DFT results

cubic Ag3TiSe4 in P-43m by r2SCAN+rVV10 => reflectance (450 nm) 25 %, reflectance (550 nm) 21 %, reflectance (633 nm) 15 %, reflectance (650 nm) 14 %